With r2SCAN+rVV10, we obtain for melt-quenched amorphous Se0.88Ge0.06Sb0.06 (remark: a learned potential made the glass) a density of 4.369 g/cm³, a Young's modulus of 13.9 GPa, a mean coordination of 2.20, a mean bond length of 2.415 Å and a formation energy of 0.0126 eV/atom.

Calculations on amorphous As31Se38Te31 with r2SCAN+rVV10 (remark: a learned potential made the glass) yield a density of 4.980 g/cm³, a Young's modulus of 17.2 GPa, a mean coordination of 2.36, a mean bond length of 2.547 Å and a formation energy of 0.0283 eV/atom.

With r2SCAN+rVV10, we obtain for melt-quenched amorphous Ta0.59Al0.28Ge0.13O2.15 (remark: a learned potential made the glass) a density of 6.121 g/cm³, a Young's modulus of 91.2 GPa, a mean coordination of the cations of 5.07, a mean bond length of 1.889 Å and a formation energy of -2.90 eV/atom.

With r2SCAN with HSE06's shift, we obtain for melt-quenched amorphous Zr0.53Si0.3Al0.17O1.92 (remark: a learned potential made the glass) a calculated Tauc gap of 5.43 eV and a refractive index at 633 nm of 1.909.

Calculations on melt-quenched amorphous Se0.405S0.345Si0.18As0.07 with r2SCAN+D3 (remark: a learned potential made the glass) yield a calculated gap without tail states of 2.19 eV.

Calculations on melt-quenched amorphous Se0.57Te0.2Sb0.17Ag0.06 with r2SCAN+rVV10 (remark: a learned potential made the glass) yield a density of 5.385 g/cm³, a Young's modulus of 20.1 GPa, a mean bond length of 2.649 Å and a formation energy of -0.0223 eV/atom.

Calculations on melt-quenched amorphous Ta0.67Ge0.33O2.33 with r²SCAN (remark: a learned potential made the glass) yield a static dielectric constant of 12.7.

With r2SCAN with HSE06's shift, we obtain for melt-quenched amorphous Se0.5Si0.28Ge0.22 (remark: a learned potential made the glass; this method failed a lab check: Tauc gap, between like materials) a calculated Tauc gap of 1.49 eV.

With r²SCAN, we obtain for melt-quenched amorphous silicon strontium oxynitride (Si0.84Sr0.16O0.291N1.033) (remark: a learned potential made the glass) a static dielectric constant of 8.53.

With r2SCAN+rVV10, we obtain for amorphous 33.3In2O3-46.7ZnO-13.3SnO2-6.7ZrO2 (mol%) (remark: a learned potential made the glass) a density of 6.414 g/cm³, a Young's modulus of 108 GPa, a mean coordination of the cations of 5.21, a mean bond length of 2.096 Å and a formation energy of -1.82 eV/atom.

With r²SCAN, we obtain for amorphous Si47Al28Y25 oxide (remark: a learned potential made the glass) a formation energy of -3.197 eV/atom.

With r²SCAN, we obtain for melt-quenched amorphous Ta0.34Zr0.3Y0.2Sc0.16O1.99 (remark: a learned potential made the glass) a static dielectric constant of 20.0.